Simulation summary

Calculations on Ir on Au's site at the 1/2⟨110⟩ 60° dislocation in Au (Fm-3m) (Burgers vector 1/2⟨110⟩, line along ⟨110⟩, glide plane (111), one defect per 8.7 Å of line) with DFT-PBEsol yield a nearest-neighbor distance of Ir in the bulk of 2.85 Å and a q_Löwdin(Ir), bulk of -0.25 e.
Calculations on a Sc dopant on an Al site in corundum (Al2O3) (charge +1, spin 1/2, about C1 symmetry, nucleus: O with 4 Al at 1.89 to 2.07 Å, 2.39 Å from the atom with the most spin) with PBEsol on HSE06 geometries yield a ¹⁷O isotropic hyperfine coupling constant of -17.1 MHz, a ¹⁷O dipolar hyperfine coupling T (A∥ = a_iso + 2T) of -38.7 MHz, a ¹⁷O CQ of -2.22 MHz and a Voronoi spin population of the atom of 0.242 electrons.
Calculations on breaking of the silicon-oxygen (Si-O) bond of Si(CH2OH)(OH)2-OSiH3, a cluster model of a low-k film or a silane monolayer, by HF plus H3O⁺ in water (reactants plus 3 explicit H2O, preformed etchant complex conc. 1 M, associative mechanism) with B3LYP-D4/C-PCM (remark: this method missed its lab check) yield a rise in G at 25 °C evaluated between the same two points as the ωB97M-V barrier of 50.6 kJ/mol.
Calculations on AbA/BcB/AbA/CaC/AbA-stacked 5-layer MoSe2 (stacking listed bottom to top, anions in uppercase) with HSE06 on r2SCAN+rVV10 geometries (remark: not checked against measurements) yield a computed energy band gap of 1.50 eV.
Calculations on gaseous Pt(OH)(hfac) (name: (hexafluoroacetylacetonato)(hydroxo)platinum) with PBE0-D3(BJ)//ωB97X-D3(BJ) (remark: not checked against measurements) yield a vertical IE of 9.06 eV, an adiabatic ionization energy of 8.61 eV, an electron affinity at the fixed neutral geometry of 2.01 eV, an adiabatic EA of 2.50 eV and a vertical detachment energy of the anion of 3.19 eV.
Calculations on a single Cu adatom on Ag(110) with transition-state theory on RPBE with r2SCAN+rVV10's prefactor (remark: the same calculation in r2SCAN+rVV10 missed its lab check on barriers; the prefactor is assumed, and may be tenfold off) yield a surface exchange rate per path for the adatom at 25 °C of 2.6e+08 s⁻¹, a surface exchange rate per path for the adatom at 100 °C of 1.6e+09 s⁻¹, a surface exchange rate per path for the adatom at 250 °C of 1.3e+10 s⁻¹ and a surface exchange rate per path for the adatom at 400 °C of 4e+10 s⁻¹.
Calculations on the gas-phase reaction [Ba(OMe)2]2 → 2 Ba(OMe)2 with ωB97M-V//PBE0-D3(BJ) (remark: not checked against measurements) yield a ΔG (500 K, 1 bar) of 110 kJ/mol and a ΔG (700 K, 1 bar) of 71 kJ/mol.
With DFT (r2SCAN), we obtain for Si on Hf's site near the interface of HfO2 on Si(001) (3.5 Å into the amorphous HfO2 from interface 1, the upper (001) face of Si against HfO2, at a site bonded to 8 O, Fermi level at the VBM of Si, against Si and hcp Hf) (remark: one site in one model; not converged with the cell's size; not checked against measurements) a defect formation energy in charge state 0 of 2.91 eV.
Calculations on a Ti dopant on a Mg site in MgO (Fm-3m, cubic) (charge +1, spin 1/2, about D4h symmetry, nucleus: Ti with 6 O at 2.01 to 2.09 Å, part of the defect and with the most spin) with r2SCAN on HSE06 geometries yield a Voronoi spin population of the atom of 0.881 electrons.
Calculations on CH3N* → CH2N* + H* on Pt(111) with r2SCAN+rVV10//rev-vdW-DF2 (remark: not checked against measurements) yield a reaction energy at infinite separation of the adsorbed species of 0.05 eV.
With HSE06-D3(BJ) on r2SCAN+rVV10 geometries, we obtain for a bilayer of SnSSe (S-Sn-Se from the bottom) on GaSe midway between AbbA BaC and AbbA CbA stacking (stacking sequence read from the bottom up, capital letters denote anions, lattice-matched by strain) (remark: not checked against measurements; sensitive to the layer spacing, which this method didn't relax) a total energy minus that of the AbbA BaC structure of 20.58 meV per unit cell.
Calculations on Cr on Zn's site in wurtzite ZnO (P63mc) (charge +1, 3 unpaired electrons, no free-carrier scattering, 1e20 defects/cm³, averaged over directions) with PBEsol (partly with r2SCAN force constants) + T-matrix and Boltzmann transport (remark: the same calculation in r2SCAN missed its lab check on dopants that give free carriers; the defect's scattering is probably a little low; leaves out scattering by the defect's spin or reorientation; the force constants are rough; sensitive to a small gap between the defect's levels) yield a κL reduction at room temperature of 38 % and an increase in thermal resistivity at room temperature of 13 m K/kW.
Calculations on a Bi–S defect pair (Bi_Si–S_Si) in c-Si (charge 0, spin 1/2, about Cs symmetry, nucleus: Si with 4 Si at 2.34 to 2.36 Å, 5.82 Å from the atom with the most spin, mean of 2 alike) with r2SCAN on HSE06 geometries (remark: probably depends on the cell's size; the isotropic part lacks core polarization) yield a ²⁹Si Fermi contact term of -18.5 MHz and a ²⁹Si anisotropic hyperfine parameter b (with A∥ = a + 2b) of -0.48 MHz.
With DFT (r2SCAN), we obtain for a Co dopant on an In site in ordered In0.25Al0.75P (P-43m, cubic) (ordered phase of the alloy) a N_unpaired (q = +1) of 1, a N_unpaired (q = -1) of 3, a local magnetic moment on the Co atom in charge state +1, within its PAW sphere of 1.06 μ_B and a local magnetic moment on the Co atom in charge state -1, within its PAW sphere of 2.22 μ_B.
With hybrid DFT (HSE06), we obtain for fluorine interstitial (F_i) in amorphous In-Zn oxide with In:Zn = 1:5 (remark: a learned potential made the glass; not checked against measurements; a lower hop is often missed; one hop doesn't show how mobile it is) a standard deviation over sites of the lowest single-hop barrier for F migration, charge -1 of 0.43 eV.
With HSE06+rVV10 on r2SCAN+rVV10 geometries, we obtain for one Hf atom on free-standing monolayer 1T-HfS2 with two S vacancies, one in each face and as close as they can be (remark: not checked against measurements; assumes that the spin changes freely; a site away from the opening is lower) a through-plane migration barrier across the sheet from the deepest site of 2.13 eV.